We ran revPBE+D3(BJ) on AgTeSe2 [I4/mmm, No. 139] and found that its computed band gap is 0.00 eV. We ran revTPSS on the (010) surface of Pb5S4Se [Immm] (11.9 Å film) (remark: doubtful: it includes the strain energy of another functional's geometry) and found that its surface energy is 0.18 J/m2. We ran GGA-PBE on PtRuPd2Ni2Si3 [Amm2] (remark: doubtful: it includes the strain energy of another functional's geometry) and found that its energy of mixing from PtPd3Ni2Si3 and PtRu3Ni2Si3 in the Amm2 structure is 16.08 meV/atom. We ran PBE+D3(BJ) on a neutral Se-on-S antisite (site 4 of 4) in InGaSSe [P3m1] (48-atom cell) and found that its mean outward shift of the defect site's first shell of neighbours is 0.064 Å and its largest shift of a host atom is 0.065 Å. We ran r2SCAN meta-GGA on a (010) film of LaBO3 (about 8 Å thick, with Se for the outermost O) and found that its electron affinity is 3.39 eV. We ran r2SCAN+D3(BJ) on a 2D sheet of ordered In0.5Ga0.5S [P3m1, No. 156] (1-layer slab) (remark: doubtful) and found that its ionization potential is 6.46 eV. We ran GGA-PBE on Ta3CN2(010) [Amm2, No. 38] (d_slab = 18.3 Å) and found that its density of states within about 0.2 eV of the Fermi level is 0.347 states/eV per atom. In the lab, FeCo (Pm-3m) shows a density of 8.2 g/cm³ (wairauite). When α′-FeCo is calculated with GGA-PBE, the density is 8.306 g/cm³, the mean distance to the nearest neighbour is 2.461 Å, the mean distance from Fe to its 8 nearest neighbours is 2.461 Å and the mean distance from Co to its 8 nearest neighbours is 2.461 Å. When CsBSe3(001) [P2_1/c, No. 14] (d_slab = 6.1 Å) is calculated with PBE+D3(BJ), the electron affinity is 2.78 eV. We ran HSE06@PBE on the (100) surface of Ga2AlSb3 [I-4m2] (8.8 Å film) and found that its ionization potential is 4.95 eV. We ran GGA-PBEsol on the (110) surface of zinc-blende CdTe [F-43m] (9.2 Å film) and found that its mean distance to the nearest neighbour is 2.769 Å, its distance between the film's outermost nuclei is 7.390 Å and its shortest distance between two atoms is 2.763 Å. When PdTa2S2Se4 [C2/m, No. 12] is calculated with PBE+D3(BJ), the volume is 20.6 Å³/atom.